Calculated properties

Ca2 Cu1 N2 [I4/mmm], neutral Cu-on-Ca antisite defect (Cu_{Ca}), 25-atom simulation cell; r2SCAN meta-GGA; average outward displacement of the defect's nearest neighbors -0.214 angstrom; largest host-atom relaxation distance 0.305 angstrom
Br6 K2 Sn1 Sr1 [R3]; HSE06 hybrid DFT; calculated largest eigenvalue gap in the neighborhood of the Fermi level 4.168 eV; calculated energy of the lowest unoccupied state relative to the highest occupied state 4.168 eV
Cu2 Ge2 Np1 [I4/mmm], Ag substitutional on Cu (Ag_{Cu}), 1 out of 10; DFT (PBEsol); substitutional energy 0.59 eV
Ge2 Sb1 Se3 Y6 [P-1], S substitutional on Se (S_{Se}) (site 2 of 2), 1 out of 12; r2SCAN meta-GGA; cell parameter a 4.171 angstrom; cell parameter along the b axis 8.357 angstrom; lattice constant c 9.311 angstrom; ⟨d⟩ from the doped site to its 6 NNs 2.965 angstrom; relative change in mean atomic volume -0.410 %